First-principles data

PW91 run on W3MoO12 (space group I4mm), +1.2% biaxial strain in the (001) plane (remark: doubtful: the gap is so narrow that the bands may be inverted) finished: m_e* = 0.22 m_0